When Sm3InS6 in Pnnm is calculated with DD-RSH-CAM (remark: 4f levels left out), the computed band-gap energy is 1.9 eV.
We ran r²SCAN on Co7Ga3 in C2/m and found that its bulk elastic modulus is 184 GPa.
We ran r2SCAN+rVV10 on C2HCl5 in P21/c and found that its magnetic moment is 0.0 μB/atom.
We ran r2SCAN+rVV10 on Sr4SnN4 in P-1 and found that its crystal density is 5.07 g cm⁻³, its energy relative to competing phases is 23 meV/atom and its cohesive energy (E_coh) is 4.14 eV per atom.
When Mg5CdS6 in C2/m is calculated with r2SCAN+rVV10, the magnetic moment is 0.0 μB/atom.
We ran the study of a defect in HSE06 (with r2SCAN's lattice and size correction) on a substitutional La impurity at the Sr site in scheelite-type strontium tungsten oxide and found that its HSE06 donor charge transition level below the conduction band minimum is 0.96 eV and its deepest defect transition level measured from the nearer of the VBM and CBM (HSE06) is 0.96 eV.
We ran r2SCAN+rVV10 on Gd4C2I5 in C2/m (remark: the magnetic order is undecided) and found that its magnetic moment is 0.0 μB/atom.
When BeCdGe2P4 in I-42m is calculated with HSE, the volume per atom is 20 A^3/atom.